Simulation summary

[DFT (LDA)] trigonal Sc₂HfN₃ (space group P-3m1): density of states within about 0.4 eV of the Fermi energy = 0.181 states/eV per atom
[DFT-PBEsol] hexagonal PuCl₃ (plutonium trichloride) (space group P6₃/m), (0001) slab, 8.3 Å film (remark: doubtful): work function = 5.39 eV
[DFT-r2SCAN] orthorhombic BaUSi₂O₈ (space group Cmcm), Ga dopant on a Si site (Ga_{Si}), 1 in 4: substitutional energy = 5.87 eV
[DFT-HSE06] monoclinic Ag₂SnSTe₂ (space group Cm), Se dopant on a Te site (Se_{Te}), 1 in 12: theoretical largest spacing between adjacent energy levels near the Fermi level = 0.524 eV, theoretical occupied-unoccupied gap = 0.524 eV